First-principles data

Cd2Hg2MgZn5Se10 (No. 6) was studied in r2SCAN50 (remark: doubtful: it includes the strain energy of another functional's geometry), where its mixing enthalpy with respect to R3m CdHgZn3Se5 and R3m CdHgMg3Se5 equals 2.849 meV per atom. Within MACE-MPA-0 (machine-learned potential), La4AgAl (P4/mmm) is found to have a mean atomic volume of 30.9 Å³/atom. V_F× (next to 8 F, 2 La, 1 Na and 1 Sr) in NaSrLaF6 (sodium strontium lanthanum fluoride) (No. 143) (27-atom simulation cell, with respect to the elemental phases) was studied in PBEsol, where its E_f equals 6.45 eV. Within LDA, the (11-20) surface of GaAl3P2As2 (P3m1) (7.9 Å film) is found to have an E_vac − E_CBM of 3.93 eV. V_La× (next to 10 Pt and 8 Zn) in intermetallic La2Pt5Zn5 (No. 47) (24-atom simulation cell, with respect to the elemental phases) was studied in PET-OMat-S (machine-learned potential), where its E_f equals 4.39 eV. Zn substituting for Bi in Y2BiO2 (I4/mmm) (1 in 5) was studied in PBEsol, where its average DOS within approximately ±0.4 eV of the Fermi level equals 0.188 states/eV per atom. Within PBEsol, P_Te in Pb4Se3Te (No. 123) (substituted fraction x = 1/4) is found to have a substitutional energy of 1.14 eV. Within PBEsol, a (10-11)-oriented intermetallic Fe2Co3 surface (No. 166) (slab thickness = 6.4 Å) (remark: not the ground state) is found to have an average DOS within approximately ±0.2 eV of the Fermi level of 1.065 states/eV per atom, a spin polarization ratio near the Fermi energy of -64.61 % and a largest local spin magnetic moment μ_spin of 2.735 Bohr magnetons. Within OFR2, Ag_Sb in Sb2Se2Te (No. 166) (substituted fraction x = 1/14) (remark: doubtful: it includes the strain energy of another functional's geometry) is found to have a substitutional energy of 0.67 eV. Y5Ge2O12 (No. 12) was studied in r2SCAN, where its average DOS within approximately ±0.4 eV of the Fermi level equals 0.638 states/eV per atom. Within HISS, the (10-10) surface of CaSb (calcium antimonide) (No. 194) (slab thickness = 4.1 Å) is found to have a calculated band gap of 0.00 eV. Sc4Sb2PS (No. 65) was studied in PBEsol, where its longitudinal sound speed in the polycrystalline material equals 5.581 km/s, its isotropic aggregate VS equals 3.204 km/s and its θD^el equals 382.2 K. Within PBEsol, the (11-20) surface of BaAu3Si (barium gold silicide) (No. 160) (slab thickness = 13.5 Å) (remark: doubtful: the cells may differ in a second way, such as a distortion that only some of them made, so their differences needn't come from the stated change) is found to have a surface energy γ of 0.85 J/m^2. Within LDA, Au_Ni in intermetallic NbNi2Al (No. 123) (25% Au-doped) is found to have an average DOS within approximately ±0.4 eV of the Fermi level of 0.695 states/eV per atom. Within PBEsol, a (100)-oriented TaSi2C3 surface (No. 119) (slab thickness = 6.3 Å) is found to have an E_vac − E_VBM of 4.33 eV. Within HSE06, Si_B in GaAlBN3 (No. 4) (substituted fraction x = 1/6) is found to have a calculated widest gap in the density of states around EF of 4.528 eV and a calculated HOMO-LUMO energy gap ΔEHL of 0.000 eV.